Simulation summary

With MS2, we obtain for MgHgS2 [P-4m2] (-2% uniaxial strain along [001]) a mean electron effective mass of 0.18 m_e.

With PBEsol, we obtain for tetragonal S1 Te2 Zn3 [I4̄m2, no. 119] a mean electron effective mass of 0.10 m_e.

With WC, we obtain for cubic Ag2 Cl6 Pt1 [Fm3̄m, no. 225] a mean electron effective mass of 0.47 m_e.

Calculations on CaF2 [Fm-3m] (-1% biaxial strain in the (001) plane) with LDA yield a mean electron effective mass of 0.55 m_e.

Calculations on zinc-blende AlAs [F-43m] (-2.4% uniaxial strain along [110]) with LDA yield a mean electron effective mass of 0.32 m_e. Experimentally, unstrained AlAs (zincblende, F-43m) has an electron mass of 0.35 m_e (300 K).

Calculations on tetragonal ordered Al₀.₅Ga₀.₅P [P4̄m2, no. 115] with PBEsol (remark: doubtful) yield a mean electron effective mass of 0.41 m_e.

Calculations on rocksalt CsF [Fm3̄m, no. 225] with r2SCAN (remark: doubtful) yield a mean electron effective mass of 0.41 m_e.

Calculations on sphalerite ZnTe ((001)-plane biaxial strain: -2.4%) with LAK yield a mean electron effective mass of 0.12 m_e. In the lab, unstrained ZnTe (F-43m) shows an electron mass of 0.12 m_e (weighted average over directions).

With GFN1-xTB (tight binding), we obtain for zincblende BAs ((001)-plane biaxial strain: -1.2%) a mean electron effective mass of 0.35 m_e.

Calculations on hexagonal K1 P1 Sn1 [P6₃mc, no. 186] with PBEsol (remark: doubtful) yield a mean electron effective mass of 0.31 m_e.

With LDA, we obtain for tetragonal ordered Mg₀.₅Zn₀.₅O [P4̄m2, no. 115] a mean electron effective mass of 0.26 m_e.

Calculations on rhombohedral ordered AlP₀.₇₅As₀.₂₅ [R3m, no. 160] with r2SCAN yield a mean electron effective mass of 0.32 m_e.

With LDA, we obtain for tetragonal Cd2 Mg1 Te3 [I4̄m2, no. 119] a mean electron effective mass of 0.10 m_e.

With LDA, we obtain for trigonal As2 Ca1 Mg2 [P3̄m1, no. 164] a mean electron effective mass of 0.34 m_e.

With rSCAN, we obtain for rhombohedral ordered In₀.₅Al₀.₅N [R3m, no. 160] a mean electron effective mass of 0.16 m_e.

With r²SCAN+D4, we obtain for rocksalt KI a mean electron effective mass of 0.34 m_e. Experiment gives KI (Fm-3m) an electron mass of 0.4 m_e (band mass, cyclotron resonance).